Q: What does r²SCAN give for the (001) face of Sc$_4$BiS$_2$ in Cmcm (ScBi-terminated, with Sc beneath)?
A: The E$_{vac}$ − E$_F$ is 3.31 eV.

Task: estimate the r²SCAN result for the (103) face of BaRh$_2$B$_2$ in I4/mmm (Rh-terminated, with B beneath).
Answer: E$_{vac}$ − E$_F$ 3.23 eV

Task: estimate the r²SCAN result for the (001) surface of Ca2Rh5B4 in Fmmm (ending in 2 Rh over Ca).
Answer: E$_{vac}$ − E$_F$ 3.89 eV

Q: What does r²SCAN give for the (100) face of Ti$_2$NiIr in Fm-3m (terminated by a half-occupied layer of Ti, with NiIr beneath)?
A: The E$_{vac}$ − E$_F$ is 3.08 eV.

Q: What does r²SCAN give for the (010) face of EuNi$_5$As$_3$ in Cmcm (terminated by 2 Ni, with Eu beneath)?
A: The E$_{vac}$ − E$_F$ is 3.94 eV.

Task: estimate the r²SCAN result for the (111) surface of CeNiC2 in Amm2 (ending in Ni over Ce).
Answer: E$_{vac}$ − E$_F$ 2.64 eV

Q: What does r²SCAN give for the (010) face of Sr$_3$Pd$_3$Zn in Cmcm (terminated by 2 Sr, with Pd beneath)?
A: The E$_{vac}$ − E$_F$ is 2.32 eV.

Q: What does r²SCAN give for the (311) face of ZrIr$_2$ in Fd-3m (terminated by a half-occupied layer of Ir, with Zr beneath)?
A: The E$_{vac}$ − E$_F$ is 4.52 eV.